DFT results

Crystal & Symmetry & Case & Theory & Result \\
\hline
hexagonal YPtP & P-6m2, hexagonal & - & PBEsol & product of resistivity and electron mean free path in the ab plane 18.29 10⁻¹⁶ Ω m²; ρλ along the c-axis 14.47 10⁻¹⁶ Ω m² \\
tetragonal NbWAl & I4mm, tetragonal & keeping the VWAl lattice & r2SCAN & product of resistivity and electron mean free path in the ab plane 16.42 10⁻¹⁶ Ω m²; ρλ along the c-axis 11.92 10⁻¹⁶ Ω m² \\
tetragonal Ni$_3$Sn & I4/mmm, tetragonal & - & PBEsol & product of resistivity and electron mean free path in the ab plane 12.69 10⁻¹⁶ Ω m²; ρλ along the c-axis 6.043 10⁻¹⁶ Ω m² \\
tetragonal VTa & P4/nmm, tetragonal & keeping the VW lattice & r2SCAN & product of resistivity and electron mean free path in the ab plane 4.260 10⁻¹⁶ Ω m²; ρλ along the c-axis 4.335 10⁻¹⁶ Ω m² \\
cubic Li & Im-3m, cubic & uniaxial [001] strain of +2.4% & r2SCAN & product of resistivity and electron mean free path in the ab plane 9.638 10⁻¹⁶ Ω m²; ρλ along the c-axis 9.655 10⁻¹⁶ Ω m²; total energy per atom referenced to zero strain -0.149 meV per atom; longitudinal stress in uniaxial tension (+) or compression (−) -0.011 GPa \\
tetragonal Hf$_2$Mo & I4/mmm, tetragonal & - & r2SCAN & product of resistivity and electron mean free path in the ab plane 6.643 10⁻¹⁶ Ω m²; ρλ along the c-axis 10.20 10⁻¹⁶ Ω m² \\
rhombohedral BaAuZn$_2$ & R3m, rhombohedral & keeping the BaCuZn$_2$ lattice & PBEsol & product of resistivity and electron mean free path in the ab plane 10.67 10⁻¹⁶ Ω m²; ρλ along the c-axis 28.70 10⁻¹⁶ Ω m² \\
Y2PdAg & P4/mmm & - & r2SCAN & product of resistivity and electron mean free path in the ab plane 9.134 10⁻¹⁶ Ω m²; ρλ along the c-axis 9.853 10⁻¹⁶ Ω m² \\
tetragonal YSc$_2$In$_3$ & P4/mmm, tetragonal & - & PBEsol & product of resistivity and electron mean free path in the ab plane 24.43 10⁻¹⁶ Ω m²; ρλ along the c-axis 32.10 10⁻¹⁶ Ω m²; Poisson's ratio ν$_H$ in the Hill approximation 0.345 \\
trigonal LaYGa$_2$Al$_2$ & P-3m1, trigonal & - & PBEsol & product of resistivity and electron mean free path in the ab plane 14.76 10⁻¹⁶ Ω m²; ρλ along the c-axis 26.38 10⁻¹⁶ Ω m²; Poisson's ratio ν$_H$ in the Hill approximation 0.212; aggregate compressional wave velocity V$_P$ 5.120 km/s; v$_t$ (polycrystal) 3.095 km/s; θ$_D$^el 362.4 K \\
trigonal La$_2$C & P-3m1, trigonal & keeping the Y$_2$C lattice & PBEsol & product of resistivity and electron mean free path in the ab plane 24.85 10⁻¹⁶ Ω m²; ρλ along the c-axis 18.55 10⁻¹⁶ Ω m² \\
tetragonal PtRhAl$_2$ & I-4m2, tetragonal & keeping the PtNiAl$_2$ lattice & PBEsol & product of resistivity and electron mean free path in the ab plane 9.363 10⁻¹⁶ Ω m²; ρλ along the c-axis 10.40 10⁻¹⁶ Ω m² \\
tetragonal Ta$_2$Sn & I4/mmm, tetragonal & - & r2SCAN & product of resistivity and electron mean free path in the ab plane 18.38 10⁻¹⁶ Ω m²; ρλ along the c-axis 14.65 10⁻¹⁶ Ω m² \\
hexagonal LaPdAl & P-6m2, hexagonal & keeping the LaPdGa lattice & PBEsol & product of resistivity and electron mean free path in the ab plane 10.47 10⁻¹⁶ Ω m²; ρλ along the c-axis 11.80 10⁻¹⁶ Ω m² \\
rhombohedral BaCaCuAl & R3m, rhombohedral & - & r2SCAN & product of resistivity and electron mean free path in the ab plane 24.54 10⁻¹⁶ Ω m²; ρλ along the c-axis 27.99 10⁻¹⁶ Ω m² \\
Pd & - & +1.5% isotropic strain within the (111) plane & r2SCAN & product of resistivity and electron mean free path in the ab plane 4.844 10⁻¹⁶ Ω m²; ρλ along the c-axis 3.697 10⁻¹⁶ Ω m²; total energy per atom referenced to zero strain 4.854 meV per atom; ⟨σ$_∥$⟩ (tension positive) 3.469 GPa \\
rhombohedral SrPtZn$_2$ & R-3m, rhombohedral & - & r2SCAN & product of resistivity and electron mean free path in the ab plane 10.63 10⁻¹⁶ Ω m²; ρλ along the c-axis 39.38 10⁻¹⁶ Ω m² \\
tetragonal ordered SrCuGe$_{0.5}$Si$_{0.5}$ & P4mm, tetragonal & - & PBEsol & product of resistivity and electron mean free path in the ab plane 11.85 10⁻¹⁶ Ω m²; ρλ along the c-axis 87.11 10⁻¹⁶ Ω m²; Poisson's ratio ν$_H$ in the Hill approximation 0.231; aggregate compressional wave velocity V$_P$ 4.188 km/s; v$_t$ (polycrystal) 2.476 km/s; θ$_D$^el 294.1 K \\
HfWGe2Si2 & #99 & - & PBEsol & product of resistivity and electron mean free path in the ab plane 12.86 10⁻¹⁶ Ω m²; ρλ along the c-axis 27.83 10⁻¹⁶ Ω m²; Poisson's ratio ν$_H$ in the Hill approximation 0.193; aggregate compressional wave velocity V$_P$ 5.732 km/s; v$_t$ (polycrystal) 3.535 km/s; θ$_D$^el 468.1 K \\
hexagonal NbPdGe & P-6m2, hexagonal & keeping the HfPdGe lattice & r2SCAN & product of resistivity and electron mean free path in the ab plane 15.05 10⁻¹⁶ Ω m²; ρλ along the c-axis 10.43 10⁻¹⁶ Ω m² \\
tetragonal Mo$_2$Si & I4/mmm, tetragonal & - & r2SCAN & product of resistivity and electron mean free path in the ab plane 9.943 10⁻¹⁶ Ω m²; ρλ along the c-axis 9.438 10⁻¹⁶ Ω m² \\
tetragonal TaIrPtNi & I-4m2, tetragonal & - & r2SCAN & product of resistivity and electron mean free path in the ab plane 13.85 10⁻¹⁶ Ω m²; ρλ along the c-axis 7.746 10⁻¹⁶ Ω m² \\
tetragonal CaCuAl & P4/nmm, tetragonal & - & PBEsol & product of resistivity and electron mean free path in the ab plane 8.705 10⁻¹⁶ Ω m²; ρλ along the c-axis 35.12 10⁻¹⁶ Ω m²; Poisson's ratio ν$_H$ in the Hill approximation 0.253; aggregate compressional wave velocity V$_P$ 5.076 km/s; v$_t$ (polycrystal) 2.918 km/s; θ$_D$^el 354.2 K \\
hexagonal Ba$_2$PtCuSb$_2$ & P-6m2, hexagonal & - & PBEsol & product of resistivity and electron mean free path in the ab plane 21.76 10⁻¹⁶ Ω m²; ρλ along the c-axis 351.6 10⁻¹⁶ Ω m²; Poisson's ratio ν$_H$ in the Hill approximation 0.293; aggregate compressional wave velocity V$_P$ 3.547 km/s; v$_t$ (polycrystal) 1.918 km/s; θ$_D$^el 208.6 K \\